First-principles data

Zr4MoC5 (R-3m, #166) | r2SCAN meta-GGA | V/N 12.4 Å³/atom
Mg2PI (P-3m1) | HSE06 hybrid DFT | calculated smallest direct gap 3.57 eV | theoretical density 3.24 g/cm³
Mg3Mo7O24 (Pc, #7), (0 1 0) slab, on: anion | r²SCAN+U | H adsorption energy at an anion site -1.81 eV
Sr2AuO3 (C2/m, #12) | r2SCAN meta-GGA | ΔHf -2.10 eV/atom
Ag4V2O7 (C2/c) | HSE06 hybrid DFT | calculated energy band gap 2.65 eV
Hf5Si4 (Pnma, #62) | r2SCAN meta-GGA | ΔHf -0.84 eV/atom
Ag2Ti8N9 (P-3m1, #164) | r2SCAN meta-GGA | calculated energy band gap 0.00 eV
BeGaAsTe (R3m) | r²SCAN+rVV10 | V/N 22.5 Å³/atom